GGA-PBEsol predicts that a neutral Ru vacancy defect (next to 8 Al, 2 Co and 4 Ru) in Al4Co2Ru3Nb (space group No. 99) (relative to the pure elements, supercell of 40 atoms) has a defect formation enthalpy ΔH_f of 1.58 eV. rMS-RPBEl predicts that Zn2CdSTe2 (space group No. 119) has a hole effective mass (harmonic mean over directions) of 0.223 m_0. r²SCAN predicts that Ga2Ir4TiHf (space group No. 65) has a formation energy from the elements of -0.87 eV atom⁻¹. PET-OMat-S (machine-learned potential) predicts that AlZnAgTe3 (space group No. 1) has a volume per atom of 30.9 Å³/atom.